formula & space group & method & E_form [eV/atom] \\
\hline
ZrSb & Cmcm & r²SCAN & -0.81 \\